Within r2SCAN+rVV10, In3AsTe3 [Cm] is found to have a band centre from the valence band top (filled shells, As 4p) of -3.18 eV, an electrons per atom (filled shells, Te 5s) of 1.7, a band centre from the valence band top (filled shells, Te 5s) of -11.21 eV, an electrons per atom (filled shells, Te 5p) of 4.3 and a band centre from the valence band top (filled shells, Te 5p) of -2.71 eV.
Within r2SCAN+rVV10, Cs2Na2USe4 [C2/m] is found to have a band centre from the valence band top (filled shells, Se 4p) of -1.82 eV.
Within r2SCAN+rVV10, RbCaBiCl6 [P-31c] is found to have a band centre from the valence band top (filled shells, Cl 3p) of -1.42 eV.
Cs2Pb2Te3 [C2/c] was studied in r2SCAN+rVV10, where its band centre from the valence band top (filled shells, Te 5s) equals -10.38 eV, its electrons per atom (filled shells, Te 5p) equals 4.7 and its band centre from the valence band top (filled shells, Te 5p) equals -1.67 eV.
Within DFT-r2SCAN, KLiU2S5 [I4/mcm] is found to have a band centre from the valence band top (filled shells, S 3p) of -2.73 eV.
K2TeBr2Cl4 [I4/m] was studied in r2SCAN+rVV10, where its band centre from the valence band top (filled shells, Br 4p) equals -1.89 eV, its electrons per atom (filled shells, Cl 3p) equals 5.5 and its band centre from the valence band top (filled shells, Cl 3p) equals -2.26 eV.
Within r2SCAN+U+rVV10, TlMnBr4 [P-1] is found to have a band centre from the valence band top (filled shells, Br 4p) of -1.91 eV.
Within r2SCAN+rVV10, RbTl2In3Br6 [C2/m] is found to have a band centre from the valence band top (filled shells, In 5s) of -2.58 eV, an electrons per atom (filled shells, In 5p) of 0.8, an electrons per atom (filled shells, Br 4p) of 5.4 and a band centre from the valence band top (filled shells, Br 4p) of -2.51 eV.
AgBiS2 [R-3m] was studied in r2SCAN+rVV10, where its band centre from the valence band top (filled shells, S 3p) equals -2.41 eV.
Ba5In4Sb6 [Pmmn] was studied in r2SCAN+rVV10, where its band centre from the valence band top (filled shells, Sb 5s) equals -8.87 eV, its electrons per atom (filled shells, Sb 5p) equals 4.3 and its band centre from the valence band top (filled shells, Sb 5p) equals -1.85 eV.
KNa2GaI4 [P2/m] was studied in r2SCAN+rVV10, where its band centre from the valence band top (filled shells, I 5p) equals -1.63 eV.
AmIBr [Pnma] was studied in r2SCAN+rVV10, where its band centre from the valence band top (filled shells, Br 4p) equals -4.63 eV.
CsLaMnS3 [Cmcm] was studied in r2SCAN+rVV10, where its band centre from the valence band top (filled shells, Mn 3d) equals -2.42 eV, its electrons per atom (filled shells, S 3p) equals 4.9 and its band centre from the valence band top (filled shells, S 3p) equals -2.02 eV.
CsFeHfS3 [P-1] was studied in DFT-r2SCAN, where its band centre from the valence band top (filled shells, S 3p) equals -3.95 eV.
Within DFT-r2SCAN, Cu2ZrSe2S [C2/m] is found to have a band centre from the valence band top (filled shells, S 3p) of -4.15 eV.
LuTeCl [Pmmn] was studied in r2SCAN+rVV10, where its band centre from the valence band top (filled shells, Te 5p) equals -2.24 eV, its electrons per atom (filled shells, Cl 3p) equals 5.4 and its band centre from the valence band top (filled shells, Cl 3p) equals -4.43 eV.